First-principles data

hydroxylated low-cristobalite SiO2(101) with 4.9 non-geminal silanols per nm², after 2.5 HF per nm² have adsorbed (simulation cell with a 1.63 nm² cross-section parallel to the surface) was studied in r2SCAN+rVV10, where its E_VBM − E_vac of the slab equals -8.39 eV and its vacuum-aligned CBM energy of the slab equals -1.87 eV. Within HSE06//r2SCAN+rVV10, Si(100)-(2×1):H (one H on each dimer atom) with 5.1 H per nm² replaced by Cl (simulation cell with a 1.18 nm² cross-section parallel to the surface) (remark: r2SCAN+rVV10 missed its lab check on level shifts) is found to have an E_VBM − E_vac of the slab of -6.38 eV and a vacuum-aligned CBM energy of the slab of -4.61 eV.